DFT results

* InSnSb (space group P3m1), (0001) surface: r²SCAN+rVV10 surface energy γ 0.60 J/m²
* SrSb3(111) surface (space group C2/m): r2SCAN surface energy γ 0.38 J/m²
* LiRhHfO4 (space group Imma), (001) surface: r2SCAN surface energy γ 1.37 J/m²
* Th2Cu2Sn(111) surface (space group Cmmm): r2SCAN surface energy γ 1.19 J/m²
* Zr2O(10-11) surface (space group P312): r2SCAN surface energy γ 1.95 J/m²
* Mn3Co4Ga(112) surface (space group I4/mmm): r2SCAN surface energy γ 2.14 J/m²
* SrAg2Bi2(112) surface (space group P4/nmm): r2SCAN surface energy γ 0.46 J/m²
* NbNi3(100) surface (space group Pmmn), nonmagnetic calculation: r2SCAN surface energy γ 2.38 J/m²
* Sc3GaO6(12-32) surface (space group R-3): r2SCAN surface energy γ 1.57 J/m²
* Li3IrIn4(114) surface (space group I4/mmm): r²SCAN+rVV10 surface energy γ 0.94 J/m²
* Zr8O3N2(110) surface (space group C2/m): r2SCAN surface energy γ 1.85 J/m²
* Nb2AuAl3(10-10) surface (space group P63/mmc): r²SCAN+rVV10 surface energy γ 2.26 J/m²
* Cu2BeGeSe4 (space group I-4), (101) surface: r2SCAN surface energy γ 0.47 J/m²
* LiMg3Ga3 (space group Cmcm), (110) surface: r2SCAN surface energy γ 0.72 J/m²
* Ag4Zn3Al2(010) surface (space group P-1): r2SCAN surface energy γ 1.00 J/m²
* Hf2CuAl3 (space group R-3m), (02-21) surface: r²SCAN+rVV10 surface energy γ 2.17 J/m²
* Bi3VO7(010) surface (space group P-1): r²SCAN+rVV10 (remark: perhaps lowered by a distortion) surface energy γ 0.53 J/m²
* Sc5Si6(111) surface (space group Cmmm): r2SCAN surface energy γ 1.19 J/m²
* ZrTaC2(110) surface (space group P4/mmm): r2SCAN surface energy γ 1.52 J/m²
* Na3Cd4 (space group Immm), (017) surface: r²SCAN+rVV10 surface energy γ 0.49 J/m²
* PtPb2(111) surface (space group Fm-3m): r2SCAN surface energy γ 0.44 J/m²
* V3Re(331) surface (space group Fm-3m): r2SCAN surface energy γ 3.25 J/m²
* Tm2CdPb3(111) surface (space group Cmmm): r2SCAN surface energy γ 0.77 J/m²
* BiScS3 (space group Pnma), (001) surface: r²SCAN+rVV10 surface energy γ 0.30 J/m²